DFT results

PET-OMAD-S (machine-learned potential) run on Hf₃VC₄ (No. 221) finished: K0 = 239 GPa
DFT-r2SCAN run on Sr₂Ir₂Zn₃Cd (No. 6) finished: N(E) within ~0.4 eV of EF = 0.458 states/eV per atom, largest normal-mode wavenumber at the simulation cell's Brillouin-zone center = 233.8 cm^-1, mixing enthalpy with respect to R3m SrIrZn₂ and R3m SrIrCd₂ = 32.20 meV/atom
MACE-MPA-0 (machine-learned potential) run on MgHg₃O₄ (No. 139) finished: arithmetic mean of the Voigt and Reuss shear moduli = 23.70 GPa, E_VRH = 66.02 GPa, elastic stiffness constant C11 = 154.5 GPa, elastic stiffness constant C12 = 136.6 GPa, elastic stiffness constant C13 = 89.04 GPa, elastic stiffness constant C33 = 90.73 GPa
LDA (VWN) run on Ti₂BTe (No. 166), keeping the Hf₂BTe lattice finished: calculated band gap Eg = 0.00 eV